According to r2SCAN ΔSCF, amorphous In-Ga-Zn oxide (In:Ga:Zn = 1:3:6) (defect-free, quenched sample 4) (remark: such values missed their lab check; a learned potential made the glass) has a change in the mean binding-energy difference O 1s less In 3d (relative to crystalline In2O3) of 0.39 eV, a change in the mean binding-energy difference O 1s less Ga 2p (relative to crystalline β-Ga2O3) of -0.17 eV and a change in the mean binding-energy difference O 1s less Zn 2p (relative to crystalline ZnO) of -0.25 eV.
At the HSE06 ΔSCF on r2SCAN geometries level, amorphous InGaZnO_x (In/Ga/Zn molar ratio 2/2/1) (defect-free, quenched sample 2) (remark: such values missed their lab check; a learned potential made the glass) shows a change in the mean binding-energy difference O 1s less In 3d (relative to crystalline In2O3) of 0.09 eV, a change in the mean binding-energy difference O 1s less Ga 2p (relative to crystalline β-Ga2O3) of -0.29 eV and a change in the mean binding-energy difference O 1s less Zn 2p (relative to crystalline ZnO) of -0.17 eV.
According to LAK ΔSCF on r2SCAN geometries, amorphous In-Ga-Zn oxide (In:Ga:Zn = 1:1:2) (defect-free, quenched sample 1) (remark: such values missed their lab check; a learned potential made the glass) has a change in the mean binding-energy difference O 1s less In 3d (relative to crystalline In2O3) of 0.12 eV, a change in the mean binding-energy difference O 1s less Ga 2p (relative to crystalline β-Ga2O3) of -0.20 eV and a change in the mean binding-energy difference O 1s less Zn 2p (relative to crystalline ZnO) of -0.35 eV.
At the HSE06 ΔSCF on r2SCAN geometries level, amorphous InGaZnO_x (In/Ga/Zn molar ratio 10/1/1) (defect-free, quenched sample 2) (remark: such values missed their lab check; a learned potential made the glass) shows a change in the mean binding-energy difference O 1s less In 3d (relative to crystalline In2O3) of -0.17 eV, a change in the mean binding-energy difference O 1s less Ga 2p (relative to crystalline β-Ga2O3) of -0.54 eV and a change in the mean binding-energy difference O 1s less Zn 2p (relative to crystalline ZnO) of -0.58 eV.